First-principles data

* ethylenediamine-assisted reaction SiF3-OSiH3 + H2O (aq, Si-O cleavage, SiO2 cluster model), 3 further explicit waters, etchant at 1 mol/L, a second alternative to the lowest path found, associative path: PBE0-D3(BJ)/SMD//B3LYP-D4 (remark: this method missed its lab check; rough, as a constrained structure stands in for a saddle) activation free energy at 25 °C (largest rise from the reactants or any earlier minimum) 49.8 kJ/mol
* aqueous oxidation of the Ge-Ge bond of GeH2(GeH3)-GeH3 (a cluster model of germanium) by H2O2 with H3O⁺, 3 further explicit waters, etchant at 1 mol/L, its parts already together, one-step oxidation: ωB97M-V/SMD//B3LYP-D4 (remark: this method missed its lab check; probably too high, as this functional overestimates saddles with a long O-O bond) electronic energy of the transition state relative to the separated reactants (2 Ge-O bonds form, Ge-Ge breaks, O-O breaks and H transfer) 103.3 kJ/mol
* an isolated pair of neutral K and Sb atoms, lowest electronic state found, relative to the separate atoms: scalar-relativistic r2SCAN (remark: not checked against measurements) interatomic potential energy U(r) at r = 0.6 Å 1006.6 eV, interatomic potential energy U(r) at r = 0.7 Å 596.2 eV, interatomic potential energy U(r) at r = 0.8 Å 373.1 eV, interatomic potential energy U(r) at r = 0.9 Å 246.2 eV, interatomic potential energy U(r) at r = 1 Å 167.7 eV, interatomic potential energy U(r) at r = 1.1 Å 115.6 eV
* fragmentation pathway [GeFBr3]⁺ → GeFBr2 + [Br]⁺ (gas phase): ωB97M-V//ωB97X-D3(BJ) (remark: not checked against measurements) fragmentation energy at 0 K 4.13 eV
* Al-substituted rutile TiO2 (8-f.u. supercell, 2 Al_Ti, 1 oxygen vacancy), lowest arrangement found, (101) film at 0% biaxial strain, space group Cm: LDA (remark: not checked against measurements) calculated electronic band gap 2.14 eV
* gas-phase dissociation CCl4⁺ (in loosely held pieces) → CCl3 + Cl⁺: ωB97M-V//ωB97X-D3(BJ) (remark: not checked against measurements) fragmentation energy at 0 K 5.17 eV
* formation of the CO⁺/Ni(PH3)⁻ ion pair in electron collisions with free Ni(CO)(PH3) molecules: B2GP-PLYP-D3(BJ)//ωB97X-D3(BJ) (remark: not checked against measurements; the double hybrid and the other functionals disagree) thermochemical onset at 0 K 17.33 eV
* rutile TiO2/HfO2 (100) superlattice, 3 and 1 cation planes in turn, stress-free, space group P2, the ideal rutile cell's axes: r2SCAN+rVV10 (remark: not checked against measurements) lattice parameter along the a axis 4.642 Å, unit-cell dimension b 4.637 Å, unit cell parameter c 3.038 Å, Vf.u. 32.70 Å³, largest deviation of α, β or γ from 90° 0.3 °
* HBr/Si(100) at a coverage of 6.8 HBr per nm², starting from the clean p(2×2) buckled-dimer surface, removal of one surface atom as SiHBr2(g), 1.18 nm² cell: rev-vdW-DF2//r2SCAN+rVV10 (remark: not checked against measurements; a rebuilt layer, which a real surface needn't reach; an upper bound) ΔE_rem (minimum over sites found, any ligands supplied by the surface) 2.91 eV
* In-Ga-O in the amorphous phase (In:Ga at. ratio 3:1), In atom (bonded to 5 O; 2.49 Å from the defect) at interstitial H (charge -1; as a hydroxyl; nearest metals In at 2.5 Å, In at 2.5 Å, In at 2.8 Å, In at 3.0 Å and In at 3.1 Å): LAK on r2SCAN geometries (remark: such values missed their lab check, which had only other elements; a learned potential made the glass; it may ionize in a larger cell; metals trap two of the electrons, and in HSE06 such forms are almost never as stable as charge +1; includes a lasting rearrangement of the glass; the sign means little, as η is near 1) C_Q(¹¹⁵In) -172 MHz
* alpha-quartz SiO2, selenium on the oxygen site (Se_O), net spin 2 μB at charge +2 and 1 μB at charge +1, in a metastable form at charge +2: DD-r2SCAN + one-dimensional multiphonon theory with HSE06 coupling (remark: the carrier changes its orbital on the way; one vibration describes it poorly; the repulsion is overstated; such values missed their lab check badly, and real capture can be far faster) direct multiphonon hole capture cross-section at room temperature, charge state +1 2.9e-24 cm²
* reaction NO* → N* + O* on Mo/N-terminated β-Mo2N(001): rev-vdW-DF2 (remark: this method missed its lab check) forward activation barrier from the adsorbed reactant 0.31 eV
* cyclo[C(CH2CH3)(O)CHCHCHCH]* → EtCp* + O* on Co(0001): optB88-vdW//rev-vdW-DF2 (remark: not checked against measurements) reaction energy for separately adsorbed reactants and products -1.07 eV
* Ta(NMe2)5 adsorbed on bare NiAl(110), coverage 1.08 per nm², intact: r2SCAN+rVV10 surface distortion energy 0.01 eV, distortion energy of the adsorbate, E_dist,ads 0.07 eV, interaction energy between the distorted adsorbate and distorted surface -0.94 eV, dispersion component of the adsorption energy from the nonlocal correlation functional -0.78 eV
* tetragonal rutile SnO2, aluminum on the tin site (Al_Sn), charge +1, spin 1, about C1 symmetry, nucleus: Sn with 6 O at 2.03 to 2.23 Å, 2.23 Å from the atom with the most spin: DD-PBE0 on HSE06 geometries site spin magnetisation (Voronoi-cell integration) -0.006 electrons
* amorphous InGaZnO4, O atom (bonded to 2 Ga and 1 Zn; to 1 In, 2 Ga and 1 Zn without the defect; 3.92 Å from the defect) at interstitial H (charge +1; as a hydroxyl; nearest metals Ga at 2.4 Å, Ga at 2.5 Å, Zn at 2.7 Å, Ga at 3.0 Å and Ga at 3.1 Å): r2SCAN (remark: not checked against measurements; a learned potential made the glass; without the cell's charged background, about 0.2 eV higher per unit of positive charge; with the core hole its sign may differ) initial-state ΔBE(O 1s) vs. the O mean in the defect-free film -0.27 eV, initial-state O 1s core-level binding energy shift relative to the same atom in the defect-free structure -0.20 eV
* Si2H6_ads + F_ads → SiH3SiH2_ads + HF_ads on the Si termination of hexagonal MoSi2(10-11): harmonic transition-state theory on r2SCAN+rVV10//rev-vdW-DF2 (remark: the same calculation in rev-vdW-DF2 missed its lab check on barriers) log10 of the forward rate coefficient in s⁻¹ per surface site at 200 °C, for unit coverages of the reactants -4.5, log10 of the forward rate coefficient in s⁻¹ per surface site at 300 °C, for unit coverages of the reactants -1.6, log10 of the forward rate coefficient in s⁻¹ per surface site at 400 °C, for unit coverages of the reactants 0.4
* mixed-dimer (2×4) reconstruction of clean GaP(001), neutral Zn atom on Ga's site, 2.36 nm² cell: r2SCAN+rVV10 Bader charge of the Zn atom (in the top atomic layer) 0.35 e, Bader charge of the Zn atom (in the second atomic layer (a fourfold site next to one cation)) 0.56 e, Bader charge of the Zn atom (in the second atomic layer (a fourfold site next to two cations)) 0.38 e, Bader charge of the Zn atom (in the second atomic layer (a threefold site next to one cation)) 0.51 e, Bader charge of the Zn atom (in the fourth atomic layer) 0.70 e, Bader charge of the Zn atom (in the sixth atomic layer) 0.66 e
* F-covered amorphous HfO2 (6.7 F atoms/nm²), reaction Hf(hfac)2* + 2 F* → Hf vacancy + HfF2(hfac)2(g) at a top Hf atom (originally bonded to 5 F and 1 O), 1.19 nm² cell: rev-vdW-DF2//r2SCAN+rVV10 (remark: not checked against measurements; crowded by its periodic images; one patch of a glass that a learned potential made; the surface is metastable, as it has a lower form) desorption energy of the volatile etch product 3.36 eV
* the gas-phase dissociative electron attachment e⁻ + HfF(NH2) → Hf(NH2) + F⁻: B2GP-PLYP-D3(BJ)//ωB97X-D3(BJ) (remark: not checked against measurements; the spin-orbit correction may lower a closed shell slightly too much) thermochemical onset at 0 K 3.53 eV
* gaseous Nb(SiH3)Cl4, name: tetrachloro(silyl)niobium: r2SCAN-D4//ωB97X-D3(BJ) (remark: not checked against measurements) VIE 9.12 eV, adiabatic ionisation potential (AIP) for forming the rearranged cation 7.62 eV, vertical EA 2.15 eV, EA_ad 2.66 eV, anion VDE 2.97 eV
* aqueous conversion of [Ti(SO4)(H2O)5]²⁺ (pentagonal bipyramidal, singlet, ligand bound by 2 sulfuryl O) to [Ti(HSO4)(OH)(H2O)5]²⁺ (pentagonal bipyramidal, singlet, ligand bound by 1 sulfuryl O, protonated at sulfuryl O), balanced by liquid water; ligand, in any protonation state: sulfate: PBE0-D3(BJ)/SMD//B3LYP-D4 with no outer waters (remark: not checked against measurements) standard ΔG at 25 °C 23.9 kJ/mol
* monoclinic ZrO2 [P2_1/c, No. 14], tantalum on the zirconium site (Ta_Zr), in its lowest form at each charge: HSE06 (remark: not checked against measurements) Ω_rel at q = 0 -2.2 Å³
* binding of the CHO2⁻ anion to [Zn(H2O)6]²⁺ yielding [Zn(CHO2)(H2O)5]⁺ + H2O in water, ligand, in any protonation state: formate: LC-ωPBE-D3(BJ)/SMD//B3LYP-D4 with no outer waters (remark: the same calculation in ωB97M-V/SMD missed its lab check; the method's mean absolute error on like measurements is 8.8 log units) base-10 logarithm of the binding constant K at 25 °C 5.7